First-principles data

tetragonal Ga$_2$Pd$_9$Zr (No. 123)
functional: r²SCAN
plasma energy ħω_p: 3.30 eV
rms electron group velocity at E$_F$: 3.42 ×10⁵ m/s
λ × ρ$_0$: 18.5 ×10⁻¹⁶ Ω m²
minimum plasma energy ħω_p: 2.70 eV
largest principal plasma frequency: 3.56 eV
electrical resistivity times electron mean free path (ρ·λ) for transport along the best axis: 17.6 ×10⁻¹⁶ Ω m²